Calculated properties

compound, symmetry, case, method, remark, result
Ta2CSb, P63/mmc, -, LAK, doubtful: it includes the strain energy of another functional's geometry, formation energy -0.24 eV/atom
Mg3Ti2, R-3m, -, r2SCAN+SOC, -, volume 20.0 Å³/atom
Ru2Al3, P-3m1, -, DFT-HSE06, -, formation energy -0.56 eV/atom
BaSiF6 (barium hexafluorosilicate), Fm-3m, +4.5% biaxial strain in the (001) plane, HISS, -, calculated smallest direct gap 9.666 eV